* amorphous InGaZnO4 (cooled at 3 K/ps), Zn atom (neighbours O at 1.95, 2.00 and 2.05 Å; H at 1.75 Å; nearest metal Ga at 2.94 Å; 1.75 Å from the defect) at an O vacancy holding one H (charge +1; as H on metal; the missing O was bonded to 3 In and 1 Zn; nearest metals Zn at 2.0 Å, In at 2.0 Å, In at 2.7 Å, In at 3.1 Å and Ga at 3.3 Å): LAK on r2SCAN geometries (remark: such values missed their lab check; a learned potential made the glass) ⁶⁷Zn C_Q 23.6 MHz, quadrupolar asymmetry 0.58
* the reaction CCC* → C2* + C* on Si-terminated PtSi(011) (axes b < a < c): harmonic transition-state theory on r2SCAN+rVV10//rev-vdW-DF2 (remark: the same calculation in rev-vdW-DF2 missed its lab check on barriers; the surface itself rearranges; the barrier may be too low, as DFT didn't follow the whole path) log10 of the rate constant of the forward reaction in s⁻¹ at 200 °C -14.5, log10 of the rate constant of the forward reaction in s⁻¹ at 300 °C -9.6, log10 of the rate constant of the forward reaction in s⁻¹ at 400 °C -6.1